Simulation summary

Within ensemble Monte Carlo (on r2SCAN's valleys corrected by HSE06), tetragonal Zn5SeS4 in No. 119 is found to have a mean velocity of electrons over their first 50 nm at 100 kV/cm of 2.29 10⁷ cm/s and a drift velocity of electrons at 100 kV/cm of 1.46 10⁷ cm/s. Within PBEsol+DMFT at 600 K with U = 4 eV and no U on the anions, paramagnetic, at long wavelengths, Mn2O3 in R-3 (u: 4.0, double counting: following, bands: pbesol, kelvin: 600, wavelength: 633) is found to have a long-wave refractive index by DMFT of 2.64. Experiment gives Mn2O3 (phase not stated) a refractive index of 2.33 (at 589 nm). orthorhombic perovskite lanthanum gallate was studied in HSE06 hybrid DFT, where its theoretical band gap equals 5.45 eV. When it is measured, the band gap is 4.4 eV (orthorhombic perovskite). Within r2SCAN meta-GGA, a (103) slab of tetragonal MgBe3Te4 in No. 121 is found to have a surface energy of 0.47 J/m2.